Computed values

Crystal & Symmetry & Case & Method & Remark & Result \\
\hline
Ga2Al2AsSb3 & R3m & -1.5% biaxial strain in the (0001) plane, other dimensions held & DFT (PBEsol) & - & energy relative to the unstrained cell 5.597 meV/atom; mean in-plane stress, positive in tension -2.166 GPa \\
ordered TaAs$_{0.5}$P$_{0.5}$ & Imm2, no. 44 & -2.25% biaxial strain in the (001) plane, other dimensions held & DFT (PBE) & - & energy relative to the unstrained cell 26.95 meV/atom; mean in-plane stress, positive in tension -11.97 GPa \\
CdSeO$_{4}$ (cadmium selenate) & Cmcm, no. 63 & +2.25% uniaxial strain along [100] & DFT (r2SCAN) & - & energy relative to the unstrained cell 2.145 meV/atom; uniaxial stress, positive in tension 2.138 GPa \\
MnFeB$_{8}$ & P2/m, no. 10 & -3% uniaxial strain along [001], other dimensions held & PET-OMat-S (machine-learned potential) & - & energy relative to the unstrained cell 17.08 meV/atom; uniaxial stress, positive in tension -26.37 GPa \\
Ge$_{2}$Si & I-4m2, no. 119 & +2% biaxial strain in the (001) plane & MACE-MPA-0 (machine-learned potential) & - & energy relative to the unstrained cell 6.399 meV/atom; mean in-plane stress, positive in tension 2.257 GPa \\
ordered Sn$_{0.25}$Si$_{0.25}$Ge$_{0.5}$ & P3m1, no. 156 & +1.6% biaxial strain in the (0001) plane & GFN1-xTB (tight binding) & - & energy relative to the unstrained cell 4.670 meV/atom; mean in-plane stress, positive in tension 1.786 GPa \\
CdHgS2 & P3m1 & -2% uniaxial strain along [0001] & DFT (PBE) & - & energy relative to the unstrained cell 1.868 meV/atom; uniaxial stress, positive in tension -1.110 GPa \\
YAlO3 & Imma & -2.25% uniaxial strain along [100] & DFT (PBEsol) & - & energy relative to the unstrained cell 5.851 meV/atom; uniaxial stress, positive in tension -8.114 GPa \\
SnGeGaSb$_{3}$Te$_{8}$ & Pm, no. 6 & +2.4% uniaxial strain along [010], other dimensions held & DFT-LDA & doubtful & energy relative to the unstrained cell 4.033 meV/atom \\
ordered Sr$_{0.5}$Ca$_{0.5}$F$_{2}$ & R-3m, no. 166 & +1.5% biaxial strain in the (0001) plane & DFT (PBEsol) & - & energy relative to the unstrained cell 2.447 meV/atom; mean in-plane stress, positive in tension 1.775 GPa \\
Li$_{2}$HfMoO$_{6}$ & C2, no. 5 & -0.8% biaxial strain in the (010) plane & DFT (PBE) & - & energy relative to the unstrained cell 0.777 meV/atom; mean in-plane stress, positive in tension -0.962 GPa \\
Sr$_{3}$HfTiO$_{7}$ & I4mm, no. 107 & +2.4% biaxial strain in the (001) plane, other dimensions held & DFT (PBEsol) & - & energy relative to the unstrained cell 16.06 meV/atom; mean in-plane stress, positive in tension 7.558 GPa \\
ordered W$_{0.25}$Mo$_{0.75}$O$_{3}$ & - & ultrathin sheet, +1% uniaxial strain in its plane, at right angles to a shortest lattice vector & DFT (PBEsol) & - & energy relative to the unstrained cell 0.757 meV/atom; uniaxial stress, positive in tension 1.929 N/m \\
Li$_{4}$GeO$_{4}$ (lithium orthogermanate) & P-1, no. 2 & +1% biaxial strain in the (001) plane & rigid-ion Morse (force field) & - & energy relative to the unstrained cell 0.753 meV/atom; mean in-plane stress, positive in tension 1.201 GPa \\
trigonal lithium hexafluorozirconate & - & -0.5% biaxial strain in the (0001) plane & CHGNet 0.3.0 (machine-learned potential) & - & energy relative to the unstrained cell 0.134 meV/atom; mean in-plane stress, positive in tension -0.366 GPa \\
AlCu & P-6m2, no. 187 & +2% uniaxial strain along [1-100], other dimensions held & MACE-MPA-0 (machine-learned potential) & - & energy relative to the unstrained cell 2.726 meV/atom; uniaxial stress, positive in tension 3.142 GPa \\